r2SCAN meta-GGA gives a dilute Cu solute in Ti5NiSb3 in P63/mcm (remark: it replaces Ni) a heat of solution at saturation of 0.01 eV and a change of volume of 1.5 Å³ per solute atom.
r2SCAN meta-GGA predicts that a dilute Ga solute in ZrSi2-type Ge₂Hf (remark: it replaces Ge) has a heat of solution at saturation of -0.12 eV and a change of volume of -1.8 Å³ per solute atom.
r2SCAN+rVV10 predicts that a dilute Sr solute in HgTe in F-43m (remark: it replaces Hg) has a heat of solution at saturation of 1.37 eV and a change of volume of 28.2 Å³ per solute atom.
r2SCAN meta-GGA predicts that a dilute Sc solute in perovskite IrO₃Sr (remark: it replaces Ir) has a heat of solution at saturation of -0.44 eV and a change of volume of 3.4 Å³ per solute atom.
r2SCAN meta-GGA gives a dilute Cu solute in CaV3Sb4 in Fmmm (remark: it replaces V) a heat of solution at saturation of 0.41 eV and a change of volume of 1.2 Å³ per solute atom.
r2SCAN meta-GGA predicts that a dilute Ca solute in LuNi4B in P6/mmm (remark: it replaces Lu) has a heat of solution at saturation of -0.01 eV and a change of volume of 1.5 Å³ per solute atom.
r2SCAN meta-GGA gives a dilute Cu solute in In₃Zr in I4/mmm (remark: it replaces In) a heat of solution at saturation of 0.91 eV and a change of volume of -8.3 Å³ per solute atom.
r2SCAN meta-GGA predicts that a dilute Ca solute in hexagonal MoP (remark: it replaces Mo) has a heat of solution at saturation of 2.77 eV and a change of volume of 11.4 Å³ per solute atom.
r2SCAN meta-GGA predicts that a dilute Sb solute in GeSi₃Ti₂ in Pmmn (remark: it replaces Si) has a heat of solution at saturation of 1.39 eV and a change of volume of 11.0 Å³ per solute atom.
r2SCAN meta-GGA gives a dilute Ir solute in PdPrZn in P-62m (remark: it replaces Pd) a heat of solution at saturation of -0.14 eV and a change of volume of -2.0 Å³ per solute atom.
r2SCAN meta-GGA predicts that a dilute Sn solute in BaIn₄ in I4/mmm (remark: it replaces In) has a heat of solution at saturation of 0.07 eV and a change of volume of 4.0 Å³ per solute atom.
r2SCAN meta-GGA predicts that a dilute Cu solute in Sc3In in Pm-3m (remark: it replaces In) has a heat of solution at saturation of 1.00 eV and a change of volume of -10.9 Å³ per solute atom.
r2SCAN meta-GGA predicts that a dilute P solute in AlHf₂Si₂ in Immm (remark: it replaces Si) has a heat of solution at saturation of 1.35 eV and a change of volume of -2.2 Å³ per solute atom.
r2SCAN meta-GGA predicts that a dilute La solute in FeNi₈ in I4/mmm (remark: it replaces Fe) has a heat of solution at saturation of 3.43 eV, a change of volume of 15.6 Å³ per solute atom and a solute moment of -0.1 μB.
r2SCAN+rVV10 predicts that a dilute Al solute in As₃In₄Se in I-42m (remark: it replaces Se) has a heat of solution at saturation of -0.40 eV and a change of volume of -18.6 Å³ per solute atom.
r2SCAN meta-GGA gives a dilute Au solute in Mn3B4 in Immm (remark: it replaces Mn) a heat of solution at saturation of 2.89 eV and a change of volume of 7.3 Å³ per solute atom.
r2SCAN meta-GGA gives dilute substitutional B on the Si site (B_Si) in AsSiTa in P4/nmm a heat of solution at saturation of 1.10 eV and a change of volume of -8.1 Å³ per solute atom.
r2SCAN meta-GGA predicts that a dilute In solute in N₂ScZr in P4/mmm (remark: it replaces Sc) has a heat of solution at saturation of 2.01 eV and a change of volume of 2.9 Å³ per solute atom.
r2SCAN meta-GGA predicts that a dilute Bi solute in EuCo2As2 in I4/mmm (remark: it replaces Eu) has a heat of solution at saturation of 1.13 eV and a change of volume of 4.0 Å³ per solute atom.
r2SCAN meta-GGA gives a dilute Pt solute in ε-Fe2N in P-31m (remark: it replaces Fe) a heat of solution at saturation of 2.06 eV and a change of volume of 7.9 Å³ per solute atom.
r2SCAN meta-GGA gives a dilute Sn solute in BiNi in Cmcm (remark: it replaces Bi) a heat of solution at saturation of 0.17 eV and a change of volume of -4.5 Å³ per solute atom.
r2SCAN meta-GGA predicts that a dilute Cu solute in AlCo₂Fe in Fm-3m (remark: it replaces Co) has a heat of solution at saturation of 0.10 eV, a change of volume of 5.0 Å³ per solute atom and a solute moment of 0.1 μB.
r2SCAN meta-GGA gives a dilute Al solute in Ba2Mn3Sb2O2 in I4/mmm (remark: it replaces Mn) a heat of solution at saturation of 1.89 eV and a change of volume of -2.1 Å³ per solute atom.
r2SCAN meta-GGA gives a dilute Pt solute in L12 TiAl3 in Pm-3m (remark: it replaces Al) a heat of solution at saturation of -0.30 eV and a change of volume of -2.7 Å³ per solute atom.